First-principles data

formula	space group	case	method	remark	result
monoclinic MgBeGeSiN4(230)	Pc, monoclinic	-	r2SCAN meta-GGA	may be polar	surface energy σ 2.19 J m⁻²
rhombohedral K4Sn2Sb2BrCl	R3m, rhombohedral	temperature: 300	r2SCAN+rVV10	-	lattice thermal conductivity along the most conductive direction at 300 K (BTE, r2SCAN) 1.61 W/mK; isotope-pure κ_ph at T = 300 K, averaged over directions (BTE, r2SCAN) 1.37 W/mK; four-phonon contribution to the total scattering rate of heat-carrying phonons at 300 K (BTE, r2SCAN) 12.0 %; phonon MFP at 50% of cumulative κ_L at 300 K from the Boltzmann transport equation with r2SCAN 15.6 nm; a-axis lattice thermal conductivity at 300 K (r2SCAN, phonon BTE) 1.61 W/mK; κ_ph(300 K) parallel to b from the Peierls–Boltzmann equation at the r²SCAN level 1.61 W/mK